r2SCAN+rVV10 gives the reaction O-Al(NMe2)2* + H2O → O-Al(NMe2)(OH)* + HNMe2 (co-reactant's ligand exchange; following O-H* + Al(NMe2)3 → O-Al(NMe2)2* + HNMe2; the grafted Al is bonded to one O and one OH of the surface) on α-cristobalite SiO2(101) surface with 4.9 single silanol groups/nm² (computational cell spanning 1.63 nm^2) (remark: includes a rearrangement of the surface) a zero-point correction to the adsorption energy of the unreacted molecule of 0.09 eV.
LDA gives vacancy-compensated Al-doped Hf0.25Zr0.75O2 (monoclinic, P21/c) with 12.5% Al on cation sites and 3.12% vacancies on O sites (relaxed lattice parameters and positions (zero stress), one Zr21Hf7Al4O62 SQS, no configurational averaging) (remark: not checked against measurements) a shortest pseudocubic lattice parameter of 5.001 angstrom, an intermediate pseudocubic lattice parameter of 5.132 angstrom and a longest pseudocubic lattice constant of 5.168 angstrom.
HSE06 gives the complex formed by substitutional yttrium on the hafnium site and a lithium interstitial in monoclinic hafnium dioxide (charge +1, spin 1/2, about C1 symmetry, nucleus: O with 2 Hf at 2.10 to 2.23 Å and 1 Y at 2.28 Å, with the most spin) (remark: a lower, rearranged state exists) a ¹⁷O HFC principal value Aii (lowest in magnitude) of 75.7 MHz, a ¹⁷O principal hyperfine coupling constant (middle by magnitude) of 76.8 MHz, a ¹⁷O principal hyperfine coupling constant (largest in magnitude) of -284 MHz and a core-polarization contribution to the ¹⁷O isotropic hyperfine coupling constant of 102 MHz.
PBE0-D3(BJ) on r2SCAN+rVV10 geometries predicts that the reaction Si-O + HCl → Si-Cl + H-O of one molecule with one Si-O bond in glassy MgSiO3 (local geometry of one site picked for a low-energy final state: 1.62 Å bond from the attacked Si (4 O ligands) to the leaving O (bound to 1 Si and 2 Mg, angles to the bond 93° and 145°)) (remark: the same calculation in r2SCAN+rVV10 missed its lab check on reaction energies; a learned potential made the glass; other bonds change too; the search is unsure in glasses with a metal; the molecule splits at another bond first) has a net reaction energy E_rxn (reference: molecule in vacuum and empty glass matrix, negative values favorable) of 0.10 eV.
ωB97M-V/SMD//B3LYP-D4 gives the oxidation of the Ga–As bond in GaAs (modeled as the cluster Ga(OH)2(H2O)-AsH2) by H2O2 together with H3O⁺ in water (3 further explicit H2O molecules, [etchant] 1 M, preassociated, alternative path, one-step oxidation pathway) (remark: this method missed its lab check; a closed shell was kept, though an open one is lower; probably too high, as this functional overestimates saddles with a long O-O bond; the metal has fewer neighbors than in many solids, so may react far more easily than its film; the metal may hold too few waters; ωB97M-V's barriers on metals are below measured ones) an overall free-energy barrier ΔG‡ (25 °C, largest climb from the reactants or any earlier minimum) of 115.2 kJ mol⁻¹.
r2SCAN on HSE06 geometries predicts that the complex formed by substitutional calcium on the gallium site and substitutional lithium on the gallium site in monoclinic gallia (charge -2, spin 1/2, on the Ga site with 4 O at a mean 1.84 Å and the Ga site with 6 O at a mean 2.00 Å, about C1 symmetry, nucleus: O with 3 Ga at 1.84 to 1.96 Å, 2.76 Å from the atom with the most spin) (remark: in a test radical the isotropic part was over 25% off the all-electron value) has a ¹⁷O Fermi contact term of -2.75 MHz and a uniaxial hyperfine constant b of the oxygen-17 nucleus (A∥ = a + 2b) of -3.59 MHz.
RPBE predicts that the complex formed by substitutional oxygen on the selenium site and substitutional tantalum on the tungsten site in 2H-tungsten(IV) selenide in P6_3/mmc (2H structure with measured lattice constants, Cs-symmetric defect in charge state -1) has a mean O–W distance (defect O to 2 W neighbours) of 2.087 angstrom.
r2SCAN+rVV10 gives SiH3(NMe2) adsorbed on Ge(111), with one H on each top Ge atom (undissociated, 0.80 molecules/nm²) a nearest nonbonded approach of adsorbate N to surface H of 2.32 angstrom.
r2SCAN+rVV10 predicts that antipolar orthorhombic (Pbca) ZrO2 with Ga on 9.38% of the cation sites and V on 9.38% of the cation sites (stress-free, one quasi-random Zr26Ga3V3O64 cell) (remark: not checked against measurements; the polar phase is strongly distorted) has an energy above the polar orthorhombic phase (Pca2_1) of 48.6 meV per formula unit.
optB88-vdW//rev-vdW-DF2 predicts that Ni(tmeda)Cl2* + AlCl3* → Ni(tmeda)Cl* + AlCl4* over Al-terminated NiAl(100) (tmeda: tetramethylethylenediamine) (remark: this method puts whole depositions too far uphill) has a ΔrE for separately adsorbed species of 0.11 eV.
HSE06 + one-dimensional multiphonon theory gives substitutional rhodium on the hafnium site in ordered Hf0.5Zr0.5O2 in Pc (total magnetic moment 1 μB for q = -4 and 0 μB for q = -5, metastable configuration at q = -5) (remark: it has rearranged away from the named sites; one charge is never the lowest (negative U); the repulsion is overstated; such values missed their lab check badly, and real capture can be far faster) an electron capture cross section by direct multiphonon emission at room temperature for the defect in charge state -4 of 4.6e-23 cm², an electron capture cross section by direct multiphonon emission at 450 K for the defect in charge state -4 of 6.2e-22 cm², an electron capture coefficient Cn at room temperature by direct multiphonon capture, initial charge state -4 of 4e-16 cm³/s and an activation energy of the electron capture cross-section near 300 K, charge state -4 of 0.18 eV.
PW6B95-D3(BJ)//ωB97X-D3(BJ) predicts that the product complex of the gas-phase ligand exchange GeH4 + Al(N(CH3)2)3 → GeH3N(CH3)2 + AlH(N(CH3)2)2 (singlet) (remark: not checked against measurements) has an enthalpy minus the summed enthalpies of the isolated reactants, all at 298 K of -24.7 kJ mol⁻¹.
r2SCAN+rVV10 gives substitutional bromine on the selenium site in antimonselite (antimony(III) selenide) (Wyckoff position 4c, coordinated by 3 Sb at an average distance of 2.76 Å) a nearest-neighbour Br–Sb distance, charge state -1 of 2.94 angstrom and a Δr(Br) from the lattice site, q = -1 of 0.10 angstrom.
LC-ωPBE-D3(BJ)/SMD//B3LYP-D4 gives the aqueous cleavage of the Si-H bond of Si(OSiH3)(SiH3)2-H (a cluster model of silicon's native oxide) by HF with H3O⁺ (with 3 extra water molecules treated explicitly, 1 mol L⁻¹ preassembled etchant, via an associative pathway) (remark: this method missed its lab check) a Gibbs free energy of the product complex relative to the separated reactants at 25 °C of -55.5 kJ mol⁻¹.
harmonic transition-state theory on RPBE//rev-vdW-DF2 predicts that the elementary step SiH2Cl2* → SiHCl2* + H* on the Si-precovered (15.8 per nm²) Si-terminated PtSi(011) surface, axes b < a < c (periodic surface cell of 1.58 square nanometres) (remark: the search may have missed a lower arrangement of the layer; the reactant is unbound in this method, so this means little) has a log₁₀ of the forward rate constant kf (s⁻¹) at 200 °C of 4.9, a log₁₀ of the forward rate constant kf (s⁻¹) at 300 °C of 6.0 and a log₁₀ of the forward rate constant kf (s⁻¹) at 400 °C of 6.8.
PBEsol on r2SCAN geometries predicts that substitutional cadmium on the aluminum site in copper dialuminide in I4/mcm (chemical potentials bounded by the elemental phases or spontaneous vacancy formation, competing compounds not considered) (remark: not checked against measurements) has a defect formation energy of dissolved Cd, Cu-rich chemical potentials, bulk Cd reference of 0.42 eV and a defect formation energy of dissolved Cd, Al-rich chemical potentials, bulk Cd reference of 0.69 eV.
r2SCAN molecular dynamics gives the recoil ejection of RuCl from the surface of Cl-modified Ru(0001) (4.0 Cl nm⁻² added to the bare surface) (kick along the outward normal to the group fragment of 1 Ru and 1 Cl as a whole with ligands that it shared with its neighbours, which has 9 Ru-Ru and 2 Cl-Ru bonds to the surface and whose Ru lies 1.95 Å below the highest atom, 0.76 nm² cell at 0 K) (remark: this method missed its lab check on differences between elements' cohesive energies; the threshold for a recoil of one of its atoms alone could be quite different) a min. recoil energy required for ejection of 9.18 eV and a recoil threshold energy normalised by the frozen-atom removal energy of 1.05.
r2SCAN+rVV10 gives SiH2Cl2 on GaN(10-10) (F on every top Ga, H on every top N, one each) (coverage 1.01 per nm², reacted: split into SiH2FCl (with F from the surface, unbound) and Cl (on Ga), 1 Si-Cl bond opened) (remark: not checked against measurements; other products may be lower) an adsorption energy with surface reaction, referenced to the gas-phase molecule (exothermic negative) of -1.36 eV.
r²SCAN predicts that an O atom (bonded to 1 In and 2 Ga; 3.71 Å from the defect) at interstitial H (charge -1; as H on metal; nearest metals Zn at 1.7 Å, In at 1.8 Å, In at 2.6 Å, In at 3.3 Å and Ga at 3.7 Å) in amorphous In-Ga-Zn oxide (In:Ga:Zn = 3:2:1) (remark: such values missed their lab check; a learned potential made the glass; usually not the lowest form at this charge) has a ¹⁷O quadrupole coupling constant (C_Q) of 4.58 MHz and an EFG asymmetry parameter η of 0.31.
RPBE on r2SCAN geometries gives indium diffusion by exchange with a vacancy in iridium dioxide in P4_2/mnm (replacing iridium, with an iridium-site vacancy as its partner) (remark: not checked against measurements) a vacancy–solute binding energy, positive for attraction of 0.02 eV.
HSE06 predicts that the complex formed by substitutional calcium on the aluminum site and substitutional calcium on the aluminum site in aluminium nitride (defect charge +1, electron spin 3/2, point symmetry ~C1) (remark: the ground state is unsure) has an integrated spin density summed over all Al sites of -0.01 electrons, an integrated spin density summed over all Ca sites of 0.15 electrons and an integrated spin density summed over all N sites of 2.86 electrons.
HSE06 on r2SCAN geometries gives an In atom (bonded to 5 O; 2.58 Å from the defect) at an O vacancy holding one H (charge +1; as H on metal; the missing O was bonded to 1 In and 2 Ga; nearest metals Ga at 1.7 Å, In at 2.7 Å, Ga at 2.9 Å, Ga at 3.0 Å and Zn at 3.1 Å) in amorphous mixed oxide of indium, gallium and zinc in the atomic proportions 1:2:1 (remark: such values missed their lab check, which had only other elements; a learned potential made the glass) a ¹¹⁵In nuclear quadrupole coupling constant (C_Q) of 329 MHz.
PBEsol gives an uncharged 180° domain wall in an SnS-type monolayer of Sn2SSe (Sn and S above, Sn and Se below) (wall begun between two rows, 2 walls / 10 cells) (remark: not checked against measurements; the wall may be at a saddle, and functionals differ widely) a domain wall energy (negative if stripe domains are favored) of 10.38 meV/Å, a domain-wall width estimated from the steepest between-row gradient of 9.6 angstrom and a polar displacement ratio u_max/u0 (peak between walls over uniform layer) of 0.94.
DD-RSH-CAM gives substitutional barium on the aluminum site in ordered In0.25Al0.75P in P-43m (alloy with an ordered atomic arrangement) (remark: this method missed its lab check on levels) a ZPL of the conduction-band-to-defect transition (initial charge state 0) of 1.50 eV, a reorganization energy for electron capture by the q = 0 defect of 0.28 eV, a ⟨ħω⟩ (e⁻ capture, initial q = 0) of 26 meV, a classical activation energy for non-radiative electron capture by a centre of charge 0 of 1.33 eV, an emission maximum assuming radiative electron capture by a center of charge 0 of 1.22 eV and a photoluminescence linewidth at room temperature for recombination of a conduction-band electron with the defect in charge state 0 of 0.29 eV.